PET-OMat-S (machine-learned potential) predicts that ordered In0.8Al0.2P0.8Sb0.2 (#160) (constrained to the In4AlAs4Sb lattice) has a lowest zone-center optical phonon frequency (negative if imaginary) of 37.52 1/cm.
DFT-PBEsol predicts that CuCd2GaO4 (I-42m) has a lowest zone-center optical phonon frequency (negative if imaginary) of -81.84 1/cm.
PET-OMat-S (machine-learned potential) predicts that NiInGe (#216) has a lowest zone-center optical phonon frequency (negative if imaginary) of 140.6 1/cm.
MACE-MPA-0 (machine-learned potential) predicts that Al2BiSbO8 (#65) has a lowest zone-center optical phonon frequency (negative if imaginary) of 101.6 1/cm.
DFT-PBEsol gives AlZrTa (#67) a lowest zone-center optical phonon frequency (negative if imaginary) of 28.87 1/cm.
DFT-HSE06 predicts that BNbO4 (#82) (constrained to the BVO4 lattice) has a lowest zone-center optical phonon frequency (negative if imaginary) of 99.53 1/cm.
DFT-PBEsol gives In2Si2S3O3 (#1) (uniaxial strain ∥ [001]: +2%) a lowest zone-center optical phonon frequency (negative if imaginary) of 58.94 1/cm.
DFT-HSE06 gives SrPbFeTaO6 (#216) (remark: not the ground state) a lowest zone-center optical phonon frequency (negative if imaginary) of -115.7 1/cm.
PET-OMAD-S+D3(BJ) (machine-learned potential) gives BaSWO6 (#143) a lowest zone-center optical phonon frequency (negative if imaginary) of 64.34 1/cm.
WC gives BaNiZnBr6 (#149) a lowest zone-center optical phonon frequency (negative if imaginary) of 32.01 1/cm.
DFT-PBEsol predicts that CaNiF6 (#148) (uniaxial strain ∥ [1-100]: +1.5%) has a lowest zone-center optical phonon frequency (negative if imaginary) of 104.8 1/cm, an average electronic part of the relative permittivity of 2.925 and a static refractive index n(0) averaged over directions of 1.710.
SevenNet-l3i5 (machine-learned potential) gives Ge7Si5C2 (R3m) a lowest zone-center optical phonon frequency (negative if imaginary) of 36.86 1/cm.